Simulation summary

Calculations on AgCoLa2 [R3m] with r2SCAN yield a V/N of 27 A^3/atom.
Calculations on Hg3Be2S5 [R3m] with HSE06 yield a V/N of 21 A^3/atom.